Simulation summary

monoclinic HfO2 in P21/c, No. 14, Hf-site Si adjacent to O-site S, charge -1, spin 1/2, on the O site with 4 Hf at a mean 2.20 Å, about C1 symmetry, nucleus: O with 4 Hf at 2.13 to 2.34 Å, 5.01 Å from the atom with the most spin by PBEsol on HSE06 geometries (remark: this charge is never the stable one) => ¹⁷O isotropic hyperfine coupling constant -7.23 MHz, ¹⁷O dipolar hyperfine coupling T (A∥ = a_iso + 2T) -1.77 MHz, nuclear quadrupole coupling constant of ¹⁷O -0.79 MHz, Voronoi spin population of the atom 0.019 electrons
monoclinic ZrO2 in P21/c, Sr on Zr's site next to Ta on Zr's site, charge 0, spin 1/2, about C1 symmetry, nucleus: O with 2 Zr at 2.04 to 2.10 Å, 1 O at 2.09 Å and 1 Sr at 2.38 Å, with the most spin by DD-PBE0 on HSE06 geometries (remark: this charge is never the stable one) => ¹⁷O isotropic hyperfine coupling constant -51.7 MHz, ¹⁷O dipolar hyperfine coupling T (A∥ = a_iso + 2T) -86.7 MHz, nuclear quadrupole coupling constant of ¹⁷O -8.60 MHz, Voronoi spin population of the atom 0.535 electrons